DFT results

When BaBiCaO₆Sn (#216) (under 9 GPa pressure) is calculated with OFR2, the volume is 14.0 Å³/atom.
We ran HSE06 hybrid DFT on MgVO3 (Cmcm) (-3% biaxial strain in the (010) plane) and found that its theoretical band gap is 3.94 eV.